Computed values

Ge–Ge oxidation in Ge(GeH3)F2–GeH3 (Ge cluster model) by HO2⁻(aq), 3 extra explicit H2O, [etchant] = 1 M, multistep oxidation pathway by LC-ωPBE-D3(BJ)/SMD//B3LYP-D4 (remark: this method missed its lab check; no saddle was found, so a constrained structure stands in for it) => ΔG‡(TS1) vs. separated reactants (Ge–O formation, 25 °C) 22.3 kJ mol⁻¹
the aqueous cleavage of the Si-H bond of Si(SiH3)F2-H (a cluster model of silicon) by OH⁻, 3 further explicit waters, etchant at 1 mol/L, associative path by LC-ωPBE-D3(BJ)/SMD//B3LYP-D4 (remark: this method missed its lab check; no saddle was found, so a constrained structure stands in for it; in ωB97M-V/SMD it lies below a neighboring minimum, so is no barrier from that side) => activation free energy ΔG‡ from the isolated reactants to TS1 at 25 °C (H transfer with formation of the Si-O bond) 34.9 kJ mol⁻¹
Si–Si bond breaking by HF attack on SiH2(OH)-SiH3 in water (cluster model for Si), 3 additional explicit water molecules, 1 M etchant, associative mechanism by DLPNO-CCSD(T)/CBS//B3LYP-D4 plus ωB97M-V/SMD solvation (remark: this method missed its lab check; in ωB97M-V/SMD it lies below a neighboring minimum, so is no barrier from that side) => ΔG‡(TS1) relative to separated reactants (Si–F formation + 2 H transfers, 25 °C) 70.9 kJ mol⁻¹, TS3 Gibbs energy vs. free reactants (3 H transfers, 25 °C) 82.5 kJ mol⁻¹
oxidation of the Ge–Si bond in the SiGe cluster model GeH(OH)2-SiH3 by H2O2 in aqueous solution, 3 extra explicit H2O, [etchant] = 1 M, multistep oxidation pathway by r2SCAN-D4/SMD//B3LYP-D4 (remark: this method missed its lab check; in ωB97M-V/SMD it lies below a neighboring minimum, so is no barrier from that side) => ΔG‡(TS1) relative to separated reactants (Si–O formation + 2 H transfers, 25 °C) 57.4 kJ mol⁻¹